First-principles data

compound  symmetry  system  experiment  method  remark  result
Mn2OsSn  F-43m  -  -  r2SCAN  -  mass density 10.98 g/cm³; nearest-neighbor distance averaged over all atoms 2.740 Å; lattice parameter a 6.327 Å; average distance from the Os site to its 8 nearest neighbors 2.740 Å
Ba2 Ir1 Ni1 O6  Fm-3m  +3% equibiaxial strain in (001), other strain components zero  -  HSE06  doubtful: two programs disagree under PBEsol  shortest O–X distance (X in the first shell) 1.931 Å; distance from O to its farthest first-shell neighbor 2.192 Å
VNiC  P-62m  on the lattice of TiNiC  -  LDA  -  density of states within about 0.2 eV of the Fermi energy 0.976 states/eV per atom; maximum atom-resolved spin moment 0.000 Bohr magnetons
Au4 Ti1  I4/m  (110)-plane biaxial strain: +1.6%  -  r2SCAN  -  mean atomic volume 17 Å^3/atom
Mg5STe4  I-4m2  -  -  PBEsol  -  second-order elastic constant C13 34.70 GPa; second-order elastic constant C33 43.19 GPa; second-order elastic constant C44 16.99 GPa; Hill-averaged Poisson ratio 0.360; longitudinal wave velocity of the polycrystalline aggregate 3.936 km s⁻¹; aggregate shear-wave velocity VS 1.840 km s⁻¹
Bi2 Cd1 K4  R-3m  -  -  WC  -  mean atomic volume 46 Å^3/atom
Br1 Cl2 Na1  R-3m  -  -  r2SCAN  doubtful: it relaxed to a cell whose proportions differ from the given one's by over 8%  electron effective mass m* 0.99 m_e
TiRu2Ni  P4/mmm  -  -  HSE06  -  bulk elastic modulus 260 GPa
V2MnRu2Ir  I4/mmm  -  -  PBEsol  not the ground state  mass density 11.47 g/cm³; nearest-neighbor distance averaged over all atoms 2.564 Å; lattice parameter a 4.242 Å; lattice parameter c 17.74 Å; Ru–neighbour distance averaged over the 14 closest atoms 2.756 Å; Ir–neighbour distance averaged over the 14 closest atoms 2.760 Å
In1 S3 Y1  R3c  -  -  PBEsol  -  second-order elastic constant C44 19.05 GPa; maximum zone-centre phonon frequency ω_max of the modelled cell 317.5 cm⁻¹; Hill-averaged Poisson ratio 0.375; longitudinal wave velocity of the polycrystalline aggregate 4.877 km s⁻¹; aggregate shear-wave velocity VS 2.179 km s⁻¹; ΘD (elastic) 255.9 K
Ca2 O8 Sn3  C2/m  +1% uniaxial strain parallel to [010]  -  r2SCAN  -  mean atomic volume 14 Å^3/atom
Cu5 Ti1  Cmmm  -  -  HSE06  -  density of states within about 0.2 eV of the Fermi energy 0.471 states/eV per atom; GH 46.66 GPa; Young's modulus E in the Hill approximation 125.0 GPa; Hill-averaged Poisson ratio 0.340; longitudinal wave velocity of the polycrystalline aggregate 4.921 km s⁻¹; aggregate shear-wave velocity VS 2.426 km s⁻¹
rock-salt CaO  Fm-3m  -  electronic permittivity = 3.33 (rocksalt), refractive index = 1.83 (at 589.3 nm, 293 K)  AM05  -  orientationally averaged electronic relative permittivity εr,∞ 3.843; zero-frequency electronic refractive index (directional average) 1.960; optical birefringence (extraordinary minus ordinary) 0.000
skippenite (Bi2Se2Te)  R-3m  +2.4% shear strain between [1-100] and [11-20]  -  GFN1-xTB (tight binding)  -  energy difference ΔE with respect to the unstrained lattice 0.910 meV atom⁻¹; shear stress τ 0.455 GPa
C2 Nb4 P1 Zn1  P-6m2  -  -  optB86b-vdW  -  enthalpy of formation -0.7 eV per atom
Hf1 Ni5  Cmmm  -  -  MACE-MPA-0 (machine-learned potential)  -  mean atomic volume 12 Å^3/atom
Cu2 Hg1 Se1 Si1 Te3  Cm  -3.6% uniaxial strain parallel to [100]  -  r2SCAN  -  lowest zone-center optical phonon frequency (negative if imaginary) 35.35 cm⁻¹
Bi3 O4 Se2 Y1  Amm2  -  -  r2SCAN  without LO-TO splitting  maximum zone-center phonon frequency (no LO-TO splitting) 523 cm⁻¹
Au1 Ca2 In3  Cm  -  -  r2SCAN  -  enthalpy of formation -0.6 eV per atom
Mg6 O1 Se5  P31m  -  -  r2SCAN  -  mass density 3.349 g/cm³; nearest-neighbor distance averaged over all atoms 2.323 Å; lattice parameter a 7.020 Å; lattice parameter c 6.467 Å; Se–neighbour distance averaged over the 4 closest atoms 2.568 Å; O–neighbour distance averaged over the 4 closest atoms 2.040 Å
Hf2 In3 Mg1  P2/m  -  -  PBEsol  -  mean atomic volume 21 Å^3/atom
ordered Zn0.5Cd0.5SbP  P1  -  -  r2SCAN+SOC  -  mean atomic volume 25 Å^3/atom
V3 W5  Im-3m  -  -  LDA  -  density of states within about 0.2 eV of the Fermi energy 0.496 states/eV per atom
B1 Pt3 Zr1  Pm-3m  -  -  HSE06  -  mean atomic volume 15 Å^3/atom